Calculated properties

Formula; Symmetry; Case; Functional; Remark; E_surf [J/m2]
α-O5SV; P4/n; (001) facet; r2SCAN+U+rVV10; -; 0.40
AlHfSi; Cmcm; (010) facet; r2SCAN meta-GGA; -; 1.36
O3Ti6W; P63/mmc; (11-23) facet; r2SCAN meta-GGA; -; 2.30
BaCa7Mn15BeP16; Cm; (111) surface; r2SCAN meta-GGA; may be polar; 0.85
HfTiW4; F-43m; (311) facet; r2SCAN meta-GGA; -; 3.16
Cd14GeTe16; Pmm2; (001) facet; r2SCAN+rVV10; -; 0.43
AcClS; Pnma; (100) facet; r2SCAN+rVV10; -; 0.63
Hf2OsSi2; C2/m; (20-1) facet; r2SCAN meta-GGA; -; 1.80
hexagonal BaO3Ti; P63/mmc; (10-12) facet; r2SCAN meta-GGA; -; 1.30
TiGeSe3; Fddd; (111) surface; r2SCAN+rVV10; -; 0.30
InO2Sc3; Pmmn; (001) facet; r2SCAN meta-GGA; -; 1.06
GeO6WZn; P312; (0001) facet; r2SCAN meta-GGA; may be polar; 1.48
TiWO5; Cc; (010) surface; r2SCAN meta-GGA; -; 0.53
Ba6SnO2; C2/m; (11-1) surface; r2SCAN+rVV10; -; 0.40
Mo3Pd2; I4/mmm; (103) facet; r2SCAN meta-GGA; -; 2.32
Ga2Ge2S5; Pna21; (100) facet; r2SCAN meta-GGA; perhaps lowered by a distortion; 0.35